DFT results

1. TiCa2O3F2 (No. 129), keeping the Sr2TiO3F2 lattice: hybrid DFT (HSE06) mean electron effective mass 0.89 electron masses
2. FePS4 (No. 12): r²SCAN+rVV10 largest spin moment on one atom 1.109 μB
3. C4H4AlI3N2 (P-1), on the lattice of C4H4GaI3N2: HSEsol+SOC calculated band gap 3.00 eV
4. In4SiS3 (No. 65): DFT (r2SCAN) volume 22.0 Å³ per atom
5. Au2GeSe3 (Cc): PET-OMAD-S (machine-learned potential) lowest optical phonon at the zone centre (negative if imaginary) 26.10 cm⁻¹
6. TaCrSr2O6 (No. 87): hybrid DFT (HSE06) (remark: not the ground state) onset of strong absorption (10 per μm) 5.637 eV, reflectance at 589 nm 12.44 %, refractive index at 589 nm 2.090, extinction coefficient at 589 nm 0.000, refractive index at 193 nm 2.554, extinction coefficient at 193 nm 0.662
7. W4TaZrHf2Si4 (No. 38): optB88-vdW formation energy -0.32 eV per atom
8. GeSi13 (No. 8), pressurized to 0.5 GPa: PET-OMat-S (machine-learned potential) volume 20.5 Å³ per atom